DFT results

Ta4Ti3C7 (Cm, no. 8), -3% biaxial strain in the (001) plane by GGA-PBEsol -> maximum distance from C to its first-shell neighbors 2.219 Å, out-of-plane strain ε_⊥ for the (001) orientation 1.878 %
HfZrNb3CN4 (Imm2, no. 44), -1% biaxial strain in the (001) plane by GGA-PBE -> maximum distance from C to its first-shell neighbors 2.267 Å, out-of-plane strain ε_⊥ for the (001) orientation 1.034 %
LiC (Immm, no. 71), -2.4% biaxial strain in the (001) plane by GGA-PBEsol -> maximum distance from C to its first-shell neighbors 1.256 Å, out-of-plane strain ε_⊥ for the (001) orientation 0.928 %
GeSn2C2 (Imm2, no. 44), at 1.5 GPa by rev-vdW-DF2 -> maximum distance from C to its first-shell neighbors 1.885 Å, ΔV/V_0 -2.414 %
SrC2N2S2 (C2/c, no. 15), -1.6% uniaxial strain along [010] by GGA-PBEsol -> maximum distance from C to its first-shell neighbors 1.188 Å, mean transverse strain ε_trans 0.676 %
Mn5C2 (C2/c, no. 15), +1.5% biaxial strain in the (001) plane by GGA-PBEsol -> maximum distance from C to its first-shell neighbors 2.205 Å, out-of-plane strain ε_⊥ for the (001) orientation -1.105 %
Nb5V2C3N4 (Imm2, no. 44), -1.2% biaxial strain in the (001) plane by GGA-PBEsol -> maximum distance from C to its first-shell neighbors 2.192 Å, out-of-plane strain ε_⊥ for the (001) orientation 1.088 %
Y2Re4SiGeC2 (Amm2, no. 38), -1.2% biaxial strain in the (001) plane by r2SCAN meta-GGA -> maximum distance from C to its first-shell neighbors 1.944 Å, out-of-plane strain ε_⊥ for the (001) orientation 1.081 %
HfTiMo2C4 (C2/m), -3% uniaxial strain along [010] by r2SCAN meta-GGA -> maximum distance from C to its first-shell neighbors 2.357 Å, mean transverse strain ε_trans 0.714 %
Si6C5Ge (Cm, no. 8), +1.6% uniaxial strain along [001] by GGA-PBEsol -> maximum distance from C to its first-shell neighbors 2.030 Å, mean transverse strain ε_trans -0.447 %
VCrB7C (Pm, no. 6), +2.25% biaxial strain in the (001) plane by GGA-PBEsol -> maximum distance from C to its first-shell neighbors 1.823 Å, out-of-plane strain ε_⊥ for the (001) orientation -0.447 %
TaNb2W3C5 (Cm), -2% biaxial strain in the (010) plane by r2SCAN meta-GGA -> maximum distance from C to its first-shell neighbors 2.260 Å, out-of-plane strain ε_⊥ for the (010) orientation 1.430 %
Ti4Mo4C5 (Cm, no. 8), -1% biaxial strain in the (010) plane by GGA-PBE -> maximum distance from C to its first-shell neighbors 2.174 Å, out-of-plane strain ε_⊥ for the (010) orientation 0.688 %
Hf3CN2 (P21/m, no. 11), -2% biaxial strain in the (001) plane by r2SCAN meta-GGA -> maximum distance from C to its first-shell neighbors 2.262 Å, out-of-plane strain ε_⊥ for the (001) orientation 1.375 %
Pb2CGe (Cm, no. 8), -1% biaxial strain in the (100) plane by GGA-PBEsol -> maximum distance from C to its first-shell neighbors 2.340 Å, out-of-plane strain ε_⊥ for the (100) orientation 0.848 %
BC2N (Pmm2, no. 25), +4.5% uniaxial strain along [010] by GGA-PBE -> maximum distance from C to its first-shell neighbors 1.629 Å, mean transverse strain ε_trans -0.332 %
Si3Ge2C3 (Cmm2, no. 35), +0.75% biaxial strain in the (001) plane by GGA-PBE -> maximum distance from C to its first-shell neighbors 2.086 Å, out-of-plane strain ε_⊥ for the (001) orientation -0.556 %
Ge5C7 (Cm, no. 8), at 2 GPa by r2SCAN meta-GGA -> maximum distance from C to its first-shell neighbors 2.189 Å, ΔV/V_0 -2.375 %
CoCuC2 (Amm2) by GGA-PBE -> maximum distance from C to its first-shell neighbors 1.459 Å
Hf4CN2 (Cmme, no. 67), +0.8% biaxial strain in the (001) plane by GGA-PBEsol -> maximum distance from C to its first-shell neighbors 2.292 Å, out-of-plane strain ε_⊥ for the (001) orientation -0.661 %
Ge5SnSiC5 (Pm), -0.5% uniaxial strain along [010] by GGA-PBEsol -> maximum distance from C to its first-shell neighbors 2.097 Å, mean transverse strain ε_trans 0.071 %
FeC2N2S2 (P-1, no. 2) by rVV10 -> maximum distance from C to its first-shell neighbors 1.176 Å
Si5C3Ge2 (Imm2, no. 44), +3% uniaxial strain along [001] by GGA-PBE -> maximum distance from C to its first-shell neighbors 1.951 Å, mean transverse strain ε_trans -0.709 %
Si4CGe3 (Pm, no. 6), +1.2% uniaxial strain along [001] by GGA-PBE -> maximum distance from C to its first-shell neighbors 2.223 Å, mean transverse strain ε_trans -0.175 %
Zr2TaMoC4 (C2/m, no. 12), +3% biaxial strain in the (100) plane by r2SCAN meta-GGA -> maximum distance from C to its first-shell neighbors 2.358 Å, out-of-plane strain ε_⊥ for the (100) orientation -1.836 %
Ta2TiVC4 (Pmmm, no. 47) by GGA-PBEsol -> maximum distance from C to its first-shell neighbors 2.188 Å
PbSi4CGe4 (Imm2) by r2SCAN meta-GGA -> maximum distance from C to its first-shell neighbors 2.078 Å
Ta7TiC8 (Pmmm, no. 47), +1.6% biaxial strain in the (001) plane by GGA-PBE -> maximum distance from C to its first-shell neighbors 2.271 Å, out-of-plane strain ε_⊥ for the (001) orientation -0.874 %
Ta2W3CN4 (Amm2, no. 38) by GGA-PBEsol -> maximum distance from C to its first-shell neighbors 2.224 Å
Tl2CO3 (C2/m), +3% biaxial strain in the (010) plane by r2SCAN meta-GGA -> maximum distance from C to its first-shell neighbors 1.305 Å, out-of-plane strain ε_⊥ for the (010) orientation -2.230 %
SrNb2C2 (P2/m), -1% biaxial strain in the (010) plane by r2SCAN meta-GGA -> maximum distance from C to its first-shell neighbors 2.170 Å, out-of-plane strain ε_⊥ for the (010) orientation 0.573 %
SiC (Pmma, no. 51), at 4 GPa by r2SCAN meta-GGA -> maximum distance from C to its first-shell neighbors 1.563 Å, ΔV/V_0 -1.970 %